First-principles data

Compound	Symmetry	System	Method	Mean isomer shift against InSb [mm/s]
Th6Sb3AsP2	C2/m	recoil-free γ-ray resonance absorption by antimony-121	r2SCAN+rVV10	1.37